{"formula": "a-InGaZnO4 (low density, 5.53 g/cc)", "case": "O vacancy holding one H (charge 0; as H on metal; the missing O was bonded to 2 In and 1 Ga; nearest metals Ga at 1.7 Å, In at 2.6 Å, Ga at 2.9 Å, Zn at 3.2 Å and Ga at 3.5 Å)", "xc": "HSE", "remark": "not checked against measurements; a learned potential made the glass; it may ionize in a larger cell", "energy relative to the average of the two neighboring charge states (positive if this form is never stable) [eV]": 0.84}
{"formula": "amorphous Ga-Zn oxide (Ga:Zn = 2:1)", "case": "O vacancy holding one H (charge 0; as H on metal; the missing O was bonded to 2 Ga and 1 Zn; nearest metals Ga at 1.8 Å, Ga at 2.1 Å, Zn at 2.4 Å, Ga at 3.6 Å and Ga at 3.6 Å)", "xc": "HSE", "remark": "not checked against measurements; a learned potential made the glass; it may ionize in a larger cell", "energy relative to the average of the two neighboring charge states (positive if this form is never stable) [eV]": 0.64}
{"formula": "amorphous mixed oxide of indium, gallium and zinc in the atomic proportions 1:4:1", "case": "O vacancy (charge +1; the missing O was bonded to 1 In, 2 Ga and 1 Zn; nearest metals Ga at 1.7 Å, Zn at 2.0 Å, Ga at 2.3 Å, In at 2.4 Å and Ga at 3.5 Å)", "xc": "HSE", "remark": "not checked against measurements; a learned potential made the glass", "energy relative to the average of the two neighboring charge states (positive if this form is never stable) [eV]": 0.62}
{"formula": "amorphous In-Ga-Zn oxide (In:Ga:Zn = 2:1:1)", "case": "O vacancy (charge +1; the missing O was bonded to 2 In and 1 Ga; nearest metals In at 2.0 Å, In at 2.1 Å, Ga at 2.8 Å, Zn at 3.7 Å and Ga at 3.8 Å)", "xc": "HSE", "remark": "not checked against measurements; a learned potential made the glass", "energy relative to the average of the two neighboring charge states (positive if this form is never stable) [eV]": 0.48}